{"formula": "KScC2N4", "sg": "Pbcn, No. 60", "case": "temperature: 300", "xc": "Boltzmann equation in PET-MAD, on a structure that the potential relaxed and DFT didn't", "fractional contribution of the wave-like channel to κph at T = 300 K from the BTE using a machine-learning potential (MLP) [%]": 29.08, "fractional four-phonon scattering rate Γ4/Γ_tot of heat-carrying phonons at 300 K from the Boltzmann transport equation (BTE) using an ML interatomic potential [%]": 32.2, "MLIP-BTE mean free path Λ50 at 50% thermal conductivity accumulation at 300 K [nm]": 4.0, "lattice thermal conductivity κa at 300 K (Boltzmann transport, ML potential) [W/m-K]": 1.52, "lattice thermal conductivity κb at 300 K from BTE calculations with an ML potential [W/m-K]": 1.63, "κph ∥ c (300 K, BTE, ML potential) [W/m-K]": 2.09}
{"formula": "Y3Te2Se2", "sg": "C2/m, No. 12", "xc": "r2SCAN+rVV10, from the Fermi surface", "directionally averaged Drude plasma energy [eV]": 3.10}